First-principles data

According to DFT (LDA), ordered Sn0.75Ge0.25Se (Pm-3m, cubic) (remark: doubtful: the cell and its end members may not have kept one structure) has an energy of mixing from SnSe and GeSe in the Fm-3m structure of 22.41 meV/atom.